First-principles data

1. Sn4S7Se (P3m1), +3% uniaxial strain along [0001]: PBE+D3(BJ) atomic volume 23.5 Å3/atom
2. GaIn$_{4}$P$_{3}$Sb$_{2}$ (R3m, No. 160), ε$_{biax}$ = +1.5% in the (0001) plane: DFT (PBEsol) ε$_{zz}$ (z normal to the (0001) plane) -0.859 %